Simulation summary

Compound, Space group, System, Theory, Remark, Theoretical band-gap energy [eV], lab value
InCoMn2, #216, -1.5% biaxial strain in the (111) plane, HSE06, not the ground state, 0.00, -
ordered PbCdS1.5Te0.5, #6, +1.5% uniaxial strain along [010], PBEsol, -, 0.88, -
zinc-blende CdS, #216, +0.75% uniaxial strain along [111], DD-r²SCANH, -, 2.41, "unstrained CdS (cubic, F-43m): band gap = 2.5 eV (direct)"
ordered Mg0.5Cd0.5Te, #122, -, r²SCAN50, -, 4.57, -
rock-salt ThN, #225, -, HSE06, -, 0.00, -
AlB3N3As, #160, -, LAK, -, 0.00, -
InAlBi2, R3m, on the lattice of InAlSb2, HSE06, -, 0.00, -
Ru3TaSi2, #123, -, TPSS, -, 0.00, -
ordered Mg0.25Zn0.75Se0.25S0.25Te0.5, #6, -, HSE06, -, 1.93, -
SrSb2SnO6, #146, +3% uniaxial strain along [0001], r2SCAN, doubtful, 3.70, -
ordered Cs1.5Li1.5As, #166, -, DD-r²SCANH, -, 2.28, -
AgBaGe3, #107, -, LDA, -, 0.00, -
Al2B5N6P, #160, -1.5% biaxial strain in the (0001) plane, HSE06, -, 0.00, -
Nb, -, "+1.5% uniaxial strain along [001], other dimensions held", r2SCAN, -, 0.00, "unstrained Nb (Im-3m): band gap = 0 eV (a metal, no gap)"
Al8YLa3, #156, -, r2SCAN, -, 0.00, -
SrBa2B2O6, #166, -, HISS, -, 6.02, -